Computed values

According to rev-vdW-DF2, Rh(hfac)(CO)2* → Rh(CF3C(O)CC(CF3)O)(CO)2* + H* on Rh(211) with 5.6 O atoms nm⁻² preadsorbed (1.78 nm² cell, hfac: hexafluoroacetylacetonate) has a C-H bond length in the transition state (breaking bond) of 1.72 Å, an absolute value of the transition-state imaginary frequency, frozen slab of 813 cm⁻¹, a net charge on the adsorbate at the saddle point (Bader partitioning) of -0.56 e and a ZPVE correction to the forward barrier height of -0.21 eV.